First-principles data

Crystal & System & Method & Remark & Result \\
\hline
W (110), bare & reaction Hf(OtBu)4 → C16H35HfO4* + H* (by C-H scission; Hf(OtBu)4 = tetrakis(tert-butoxo)hafnium) at a full inhibitor layer of 3-hexyne (bound by hexyne → C6H9* + ½ H2; 3.4 per nm²), less one molecule per cell,, 1.48 nm² surface unit cell, gas-phase pressure of 10 Pa & transition-state theory on optB88-vdW//r2SCAN+rVV10 & not checked against measurements; an unconfirmed saddle; assumes that the H is carried off; its electronic state is in doubt; with estimated vibrations & log10 of the site-normalized net reaction rate in s⁻¹ at 150 °C, with competing channels neglected -4.6; log10 of the site-normalized net reaction rate in s⁻¹ at 250 °C, with competing channels neglected -5.1; log10 of the site-normalized net reaction rate in s⁻¹ at 350 °C, with competing channels neglected -5.5 \\
clean (100)-oriented TiN surface & bis(ethylbenzene)molybdenum adsorbed, 1.16 nm² surface unit cell, gas-phase pressure of 10 Pa & transition-state theory on rev-vdW-DF2//r2SCAN+rVV10 & not checked against measurements; a structure isn't fully relaxed & base-10 logarithm of the equilibrium fractional coverage of the intact adsorbate at 250 °C, without reactions -4.9 \\
CH₂CHO adsorbed on the Mo(321) surface & - & RPBE//rev-vdW-DF2 & the same calculation in rev-vdW-DF2 missed its lab check & ΔE_form with CH₄, H₂O and H₂ gases as the energy reference 1.51 eV \\
amorphous Al₂O₃ bearing 7.2 fluorine atoms per square nanometer & surface Al atom (bonded to 4 O and F, and to O of the adsorbate; 1.7 Å below the adsorbate-free surface's top heavy atom) beside intact adsorbed HCOOH, adsorption density 0.90 nm⁻² & PBEsol ΔSCF on r2SCAN+rVV10 geometries & its lab check passed, but had no case like this; one small patch, and a learned potential made the glass; the surface is metastable, as it has a lower form; its calibration, in a metal, may not carry over & Al 2p3/2 XPS binding energy referred to the vacuum level of the surface before adsorption and calibrated to a single measured peak 81.63 eV \\